trigonal ordered Cd0.5Hg0.5Te (P3m1) by PBEsol (remark: doubtful) => elastic stiffness coefficient c44 10.56 GPa, VRH Poisson's ratio 0.364, polycrystalline longitudinal sound velocity 2.909 km s⁻¹, polycrystalline transverse sound velocity 1.346 km s⁻¹, Debye temperature (elastic) 138.7 K